Simulation summary

We ran PBEsol ΔSCF on r²SCAN+rVV10 geometries on a surface Ir atom (bonded to 9 Ir, and to Si of the adsorbate; 1.2 Å below the adsorbate-free surface's top heavy atom) beside reacted Si2Cl6 (split into Cl2Si (on Ir and O), Cl3OSi (with O from the slab, on Ir) and Cl (on Ir)) on p(2×2)-O/Ir(111) (0.25 ML, fcc hollow) (adsorbed at a surface density of 0.98 × 10¹⁴ per cm²) (remark: its lab check passed, but had no case like this; other products may be lower) and found that its binding energy of the Ir 4f7/2 photoemission line (zero at the Fermi level, calibrated using one measured line) is 60.59 eV and its XPS chemical shift of Ir 4f7/2 from the substrate component is -0.21 eV.